Si(001)-(2×1), bare except at the reaction site, reaction GeH3* → GeH2* + H* (decomposition of an adsorbed fragment; the group's H moves to a surface Si atom that is three or more bonds from its site, and its Ge atom bonds to a surface Si atom that is two bonds from its site) at the two atoms of one dimer (Si-GeH3 and Si-H), 2.36 nm² surface cell
functional: transition-state theory on HSE06-D3(BJ)//r2SCAN+rVV10
remark: r2SCAN+rVV10 missed its lab check on barriers; a lower path may exist; its electronic state is in doubt; the path was followed in a higher electronic state
log10(k/s⁻¹) at 400 °C: 6.8
log10(k/s⁻¹) at 600 °C: 8.2
log10(k/s⁻¹) at 800 °C: 9.1
log10(k/s⁻¹) at 1000 °C: 9.7

chlorine-covered α-cristobalite SiO₂(101) at 4.9 Cl atoms/nm², etch step (*O)3SiCl + HF(g) + NH3(g) → (*O)3SiF + HCl(g) + NH3(g) (HF replacing Cl, with NH3 as the proton's relay), 1.63 nm² surface cell
functional: transition-state theory on RPBE//r2SCAN+rVV10
remark: r2SCAN+rVV10 missed its lab check on barriers; the products lie above the transition state
log base 10 of the per-second reaction rate constant of the adsorbed species at 25 °C: 3.3

2×1-reconstructed Si(001) with all other surface sites terminated by H, reaction F* + H* → HF(g) (recombinative desorption) at the two atoms of one dimer (Si-F and Ge-H), 2.36 nm² supercell
functional: transition-state theory on r2SCAN+rVV10
remark: this method missed its lab check on barriers; the products lie above the transition state
log10 of the barrier-crossing rate constant (k in s⁻¹) at 400 °C: -5.7
log10 of the barrier-crossing rate constant (k in s⁻¹) at 600 °C: -1.4
log10 of the barrier-crossing rate constant (k in s⁻¹) at 800 °C: 1.4
log10 of the barrier-crossing rate constant (k in s⁻¹) at 1000 °C: 3.2